Computed values

PBEsol ΔSCF on r2SCAN+rVV10 geometries predicts that a C atom (in C11H19O2; bonded to 3 H and C; one of 6 alike) of reacted 2,2,6,6-tetramethyl-3,5-heptanedione (enol) (split into C11H19O2 (on Zr) and H (on O)) on hydroxylated (-111) face of monoclinic-phase ZrO<sub>2</sub> bearing 4.5 bridging OH groups per square nanometer (adsorbate coverage of 0.56 per nm²) (remark: not checked against measurements; other products may be lower) has a core-level C 1s binding-energy shift (relative to C bonded to 3 H and C in gaseous Hthd, a mean over 6 such atoms) of -0.89 eV. r2SCAN ΔSCF on r2SCAN+rVV10 geometries predicts that a C atom (bonded to 3 H and Si; C-Si 1.86 Å) of intact adsorbed SiMe3(NHSiMe3) on clean (0001) surface of β-Si<sub>3</sub>N<sub>4</sub> (adsorbate coverage of 0.67 per nm²) (remark: not checked against measurements; the surface is metastable, as it has a lower form; at best metastable, as a reacted form is lower) has a core-level C 1s binding-energy shift (relative to C bonded to 3 H and Si in gaseous SiMe3(NHSiMe3)) of -0.04 eV, an initial-state part of the C 1s shift (relative to C bonded to 3 H and Si in gaseous SiMe3(NHSiMe3)) of 1.10 eV and a final-state (screening) part of the C 1s shift (relative to C bonded to 3 H and Si in gaseous SiMe3(NHSiMe3)) of -1.14 eV. PBEsol ΔSCF on r2SCAN+rVV10 geometries predicts that a C atom (in a molecule with no bond to the surface; bonded to 2 H and 2 C; one of 2 alike) of intact adsorbed BuNH2 on (OH + H)/Si(100)-(2×1) (one pair per dimer, all OH on one side of the row) (adsorbate coverage of 0.85 per nm²) (remark: not checked against measurements; the surface is metastable, as it has a lower form) has a core-level C 1s binding-energy shift (relative to C bonded to 2 H and 2 C in gaseous BuNH2, a mean over 2 such atoms) of -1.02 eV. HSE06 ΔSCF on r2SCAN+rVV10 geometries gives a C atom (bonded to H, O and 2 C; one of 4 alike) of intact adsorbed Hf(OiPr)4 on hydroxyl-covered monoclinic HfO<sub>2</sub>(-111) with OH densities of 2.3 nm⁻² (terminal) and 2.3 nm⁻² (bridging) (adsorbate coverage of 0.57 per nm²) (remark: not checked against measurements) a core-level C 1s binding-energy shift (relative to C bonded to H, O and 2 C in gaseous Hf(OiPr)4) of -0.37 eV. r2SCAN ΔSCF on r2SCAN+rVV10 geometries predicts that a C atom (in a molecule with no bond to the surface; bonded to 3 H and N; one of 2 alike) of intact adsorbed SiH3(NMe2) on (101) surface of α-cristobalite SiO<sub>2</sub> with a single-silanol density of 4.9 nm⁻² (adsorbate coverage of 0.61 per nm²) (remark: not checked against measurements) has a core-level C 1s binding-energy shift (relative to C bonded to 3 H and N in gaseous SiH3(NMe2)) of -0.05 eV, an initial-state part of the C 1s shift (relative to C bonded to 3 H and N in gaseous SiH3(NMe2)) of 0.67 eV and a final-state (screening) part of the C 1s shift (relative to C bonded to 3 H and N in gaseous SiH3(NMe2)) of -0.72 eV. PBEsol ΔSCF on r2SCAN+rVV10 geometries gives a C atom (bonded to 2 H, N and C) of intact adsorbed BuNH2 on bare Co(0001) (coverage 1.19 per nm²) (remark: not checked against measurements; the hole is probably overscreened in this small cell) a core-level C 1s binding-energy shift (relative to C bonded to 2 H, N and C in gaseous BuNH2, after adding the adsorbate-free surface's work function) of -0.31 eV. PBEsol ΔSCF on r2SCAN+rVV10 geometries gives a C atom (in C2H5; bonded to 2 H and C, and to Al of the surface; one of 2 alike) of the adsorbed product of the step ZnEt* → Zn* + Et* (earlier: ZnEt2 dissociates at its bond to Et) on adsorbate-free Al (111) facet (adsorbate coverage of 0.91 per nm²) (remark: not checked against measurements; the product may have lower forms) a ΔBE (C 1s, adsorbate-free surface WF added) vs. C bonded to 3 H and C in DEZn gas of -2.91 eV. RPBE ΔSCF on r2SCAN+rVV10 geometries gives a C atom (in a molecule with no bond to the surface; bonded to 3 H and Si; C-Si 1.86 Å; one of 2 alike) of intact adsorbed SiMe3(OEt) on Ru(0001)-(2×2) with 0.25 ML of O in hcp sites (adsorbate coverage of 0.99 per nm²) (remark: not checked against measurements; the hole is probably overscreened in this small cell) a core-level C 1s binding-energy shift (relative to C bonded to 3 H and Si in gaseous SiMe3(OEt), after adding the adsorbate-free surface's work function) of -0.16 eV. HSE06 ΔSCF on r2SCAN+rVV10 geometries gives a C atom (in CH3In; bonded to 3 H and In) of reacted InMe3 (split into CH3ClIn (with Cl from the slab, on Si) and C2H6 (with no bond to the surface)) on Cl:Si<sub>0.5</sub>Ge<sub>0.5</sub>(100)-(2×1) with both atoms of every dimer singly Cl-terminated (adsorbate coverage of 0.82 per nm²) (remark: not checked against measurements; one random arrangement of the alloy; other products may be lower) a C 1s core-level shift (CLS) referenced to C with 3 H and one In as bonded neighbors in the free TMIn molecule of -0.55 eV. r2SCAN ΔSCF on r2SCAN+rVV10 geometries predicts that a C atom (in C2H6N; bonded to 3 H and N; C-N 1.45 Å) of the adsorbed product of the step Hf(NMe2)3* → Hf(NMe2)2* + NMe2* (earlier: Hf(NMe2)4 dissociates at its bond to NMe2) on bare TiN(100) surface (adsorbate coverage of 0.86 per nm²) (remark: not checked against measurements; the program warned about the relaxation's electronic state; the product may have lower forms; the hole is probably overscreened in this small cell) has a core-level C 1s binding-energy shift (relative to C bonded to 3 H and N in gaseous Hf(NMe2)4, a mean over 8 such atoms, after adding the adsorbate-free surface's work function) of -2.88 eV and a final-state (screening) part of the C 1s shift (relative to C bonded to 3 H and N in gaseous Hf(NMe2)4, a mean over 8 such atoms, after adding the adsorbate-free surface's work function) of -2.08 eV. HSE06 ΔSCF gives a C atom (bonded to 4 Si at 1.79 to 1.86 Å; 2.5 Å from the defect's centre; 1.6 Å into the 4H-SiC from the interface at the Si face (0001) of 4H-SiC) at a C dangling bond (backed by three Si, a C adatom over a second-layer C) with N in place of the C (charge -1; spin moment 1 μB; 0.3 Å into the amorphous SiO2 from the interface at the Si face (0001) of 4H-SiC) in a stack of SiO<sub>2</sub>/4H-SiC (polar faces) (remark: atoms' shifts narrowly missed their lab check; one small model of the interface; the mean of any spin-split line; its carriers may lie in a trap of the stack's own; atoms move off their sites) a C 1s CLS vs. the same atom with the defect absent of 0.09 eV. HSE06 ΔSCF on r2SCAN+rVV10 geometries gives a C atom (in C2H3O2; bonded to 3 H and C) of reacted acetic acid (split into C2H3O2 (on Zn) and H (on O)) on unfunctionalized (10-10) face of ZnO in the wurtzite structure (adsorbate coverage of 0.75 per nm²) (remark: not checked against measurements; other products may be lower) a C 1s binding energy shift relative to C bonded to 3 H and C in gas-phase AcOH of -1.16 eV. HSE06 ΔSCF on r2SCAN geometries gives As on Si's site next to a vacancy of Si in 4H-SiC (P63mc) (4H polytype, charge -3, on the Si site with 4 C at 1.88 to 1.89 Å and the Si site with 4 C at 1.89 to 1.90 Å, atom: C with 3 Si at 1.77 Å, 2.1 Å from the defect) (remark: such values missed their lab check) a C 1s core-level shift relative to the same site in the perfect crystal of -3.08 eV and a C 1s binding energy minus its site-averaged value in the defect-free lattice of -3.10 eV. r2SCAN ΔSCF on r2SCAN+rVV10 geometries predicts that a C atom (in C9H24N3Zr; bonded to 2 H, N and C; one of 3 alike) of the adsorbed product of the step O-H* + Zr(NEtMe)4 → O-Zr(NEtMe)3* + HNEtMe on hydroxylated α-Al<sub>2</sub>O<sub>3</sub>(0001) surface with 15.3 bridging OH groups per nm² (adsorbate coverage of 0.73 per nm²) (remark: not checked against measurements; the product may have lower forms) has a ΔBE C 1s vs. C bonded to 2 H, N and C in Zr(NEtMe)4(g) of -1.43 eV, an initial-state part of the C 1s shift (relative to C bonded to 2 H, N and C in gaseous Zr(NEtMe)4) of -0.70 eV and a final-state (screening) part of the C 1s shift (relative to C bonded to 2 H, N and C in gaseous Zr(NEtMe)4) of -0.73 eV. PBEsol ΔSCF on r2SCAN+rVV10 geometries gives a C atom (bonded to H, O and 2 C; one of 4 alike) of intact adsorbed Hf(OiPr)4 on adsorbate-free Mo (110) facet (adsorbate coverage of 0.65 per nm²) (remark: not checked against measurements) a core-level C 1s binding-energy shift (relative to C bonded to H, O and 2 C in gaseous Hf(OiPr)4, after adding the adsorbate-free surface's work function) of -0.74 eV. r2SCAN ΔSCF on r2SCAN+rVV10 geometries gives a C atom (in C2H5Al; bonded to 3 H and C) of the adsorbed product of the step O-H* + O-AlEt2* → (O)2AlEt* + C2H6 (earlier: AlEt3 monomer binds at O-H and loses Et as C2H6) on amorphous Ta<sub>2</sub>O<sub>5</sub> surface with OH at an areal density of 4.7 nm⁻² (adsorbate coverage of 0.79 per nm²) (remark: not checked against measurements; one small patch, and a learned potential made the glass; the surface is metastable, as it has a lower form; the product may have lower forms) a carbon 1s core-electron binding energy shift (ΔCEBE) relative to the C site bonded to 3 H and one C in gaseous Al(C2H5)3 of -1.29 eV, a ΔE<sub>IS</sub>(C 1s) vs. C bonded to 3 H and C in gaseous AlEt3 of -0.25 eV and a ΔBE_final(C 1s) vs. C bonded to 3 H and C in gas-phase TEAL of -1.04 eV.